Calculated properties

When a zirconium atom occupying an aluminum lattice site adjacent to a chlorine atom occupying an oxygen lattice site in α-Al2O3 (charge 0, spin 1, about C1 symmetry, nucleus: Al with 6 O at 1.85 to 2.01 Å, 3.47 Å from the atom with the most spin) is calculated with PBEsol on HSE06 geometries (remark: the ground state is unsure; the isotropic part lacks core polarization), the isotropic ²⁷Al hyperfine coupling a is 13.3 MHz and the axial ²⁷Al hyperfine coupling b (A∥ = a + 2b) is 0.79 MHz.
When a zirconium atom occupying an aluminum lattice site adjacent to a carbon atom occupying a nitrogen lattice site in AlN (charge -1, spin 1/2, about Cs symmetry, nucleus: Al with 4 N at 1.87 to 1.93 Å, 2.91 Å from the atom with the most spin, mean of 2 alike) is calculated with PBEsol on HSE06 geometries (remark: the isotropic part lacks core polarization), the isotropic ²⁷Al hyperfine coupling a is -0.04 MHz and the axial ²⁷Al hyperfine coupling b (A∥ = a + 2b) is 2.53 MHz.
When the lithium interstitial adjacent to an aluminum atom occupying a silicon lattice site in α-quartz SiO2 in No. 154 (charge -1, spin 1/2, about C1 symmetry, nucleus: Al with 4 O at 1.70 to 1.76 Å and 1 Li at 2.56 Å, part of the defect, 5.06 Å from the atom with the most spin) is calculated with HSE06 (remark: this charge is never the stable one; the isotropic part lacks core polarization), the isotropic ²⁷Al hyperfine coupling a is 0.21 MHz and the axial ²⁷Al hyperfine coupling b (A∥ = a + 2b) is 0.17 MHz.